BaGa<sub>2</sub>S<sub>2</sub>Se<sub>2</sub> (Cccm), fixed BaAl<sub>2</sub>S<sub>2</sub>Se<sub>2</sub> cell by PBEsol0 → computed lowest direct bandgap 3.987 eV
InAl<sub>2</sub>NP<sub>2</sub> (P3m1), at a pressure of 4 GPa by HSE06 → computed lowest direct bandgap 0.966 eV
Sr4Mg2BiAsSb2 (Pm), on the lattice of Ba4Mg2BiAsSb2 by HSE06 → computed lowest direct bandgap 1.318 eV
Ga<sub>2</sub>Al<sub>3</sub>P<sub>3</sub>Bi<sub>2</sub> (Imm2) by rSCAN → computed lowest direct bandgap 0.555 eV